harmonic transition-state theory on RPBE//rev-vdW-DF2 run on the reaction Ir(EtCp)(cod)* + H* → Ir(cod)* + EtCpH* on Ir(211) precovered with 5.5 H per nm², 1.82 nm² cell, EtCpH: 1-ethylcyclopentadiene, cod: 1,5-cyclooctadiene (remark: an adsorbate's ring lies on the surface, and has nearly left its metal; the barrier may be far too high, as the path may not begin at the reactant's lowest pose; the barrier may be too low, as DFT didn't follow the whole path; only an estimate, as no saddle converged; may be too fast, as any rise to the separated fragments isn't counted) finished: log10 of the forward reaction rate per site in s⁻¹ at unit coverages and 200 °C = 1.4, log10 of the forward reaction rate per site in s⁻¹ at unit coverages and 300 °C = 4.0, log10 of the forward reaction rate per site in s⁻¹ at unit coverages and 400 °C = 5.8
harmonic transition-state theory on rev-vdW-DF2 run on the reaction SiOCH(CH3)2* → CH3CH(CH3)O* + Si* on Si/Ti-terminated Ti5Si3(0001) (remark: this method missed its lab check on barriers; the program warned about an electronic state) finished: lg(k_fwd/s⁻¹) at 200 °C = 9.5, lg(k_fwd/s⁻¹) at 300 °C = 10.1, lg(k_fwd/s⁻¹) at 400 °C = 10.5, log10 k_b (s⁻¹ per site, unit coverages) at 300 °C = -1.0
harmonic transition-state theory on optB88-vdW//rev-vdW-DF2 run on CHC(C)CC* fragmentation step giving CCCC* + CH* on a RuAl(110) slab with an Al/Ru mixed termination (remark: the same calculation in rev-vdW-DF2 missed its lab check on barriers) finished: lg(k_fwd/s⁻¹) at 200 °C = 9.8, lg(k_fwd/s⁻¹) at 300 °C = 10.4, lg(k_fwd/s⁻¹) at 400 °C = 10.9, log10 k_b (s⁻¹ per site, unit coverages) at 300 °C = 1.9
harmonic transition-state theory on r²SCAN+rVV10//rev-vdW-DF2 run on decomposition of surface-bound Rh(cyclo-C(CHCH3)CHCHCHCH) to adsorbed Rh and adsorbed cyclo-C(CHCH3)CHCHCHCH on rhodium (100) (remark: the same calculation in rev-vdW-DF2 missed its lab check on barriers; an adsorbate's ring lies on the surface, and has nearly left its metal; DFT didn't follow the whole path) finished: lg(k_fwd/s⁻¹) at 200 °C = 6.2, lg(k_fwd/s⁻¹) at 300 °C = 7.3, lg(k_fwd/s⁻¹) at 400 °C = 8.1